{"compound": "α-cristobalite SiO2(101) with 4.9 single silanols per nm²", "system": "C atom (in C2H6InO3; bonded to 3 H and O) of the adsorbed product of the step O-InMe2* + O3 → O-InMe(OOOMe)* (earlier: InMe3 binds at O-H and loses Me as CH4), coverage 0.61 per nm²", "method": "PBEsol ΔSCF on r2SCAN+rVV10 geometries", "remark": "not checked against measurements; the product may have lower forms", "C 1s core-level shift relative to C bonded to 3 H and In in gas-phase InMe3 [eV]": 2.50}
{"compound": "gas-phase reaction Ti(NMe2)3(OtBu) → Ti(NMe2)2(OtBu) + NMe2", "method": "ωB97M-V//PBE0-D3(BJ)", "remark": "not checked against measurements; unsure, as CCSD(T) disagrees", "bond dissociation energy at 298 K (as an enthalpy) [kJ/mol]": 308.3, "reaction Gibbs energy, ΔrG, at T = 298 K and p = 1 bar [kJ/mol]": 249, "reaction Gibbs energy, ΔrG, at T = 500 K and p = 1 bar [kJ/mol]": 208, "reaction Gibbs energy, ΔrG, at T = 700 K and p = 1 bar [kJ/mol]": 167}
{"compound": "a-Al2O3 with OH coverage of 7.2 nm⁻²", "system": "S atom (in F2S; bonded to 2 F, and to O of the surface) of reacted SF4 (split into F2OS (with O from the slab, with no bond to the surface), HF (with H from the slab, with no bond to the surface) and F (on Al)), adsorption density 0.90 nm⁻²", "method": "r2SCAN+rVV10", "remark": "one small patch, and a learned potential made the glass; the surface is metastable, as it has a lower form; other products may be lower", "shortest S-F bond distance [Å]": 1.60, "max. S-F bond distance [Å]": 1.62, "S–O bond length to the surface [Å]": 1.44, "height h above the top non-H atom of the adsorbate-free slab [Å]": 0.3}
{"compound": "4H-SiC", "system": "pair made of P on the Si site and an interstitial H atom, hexagonal Si site, spin moment 0 μB in charge state +2 and 1 μB in charge state +1, metastable in charge state +2", "method": "HISS", "remark": "one charge is never the lowest (negative U); the pair isn't bound at some charges; one vibration describes it poorly; such barriers missed their lab check, and real ones can be far lower", "classical hole capture barrier at charge +1 from the configuration coordinate diagram [eV]": 0.35}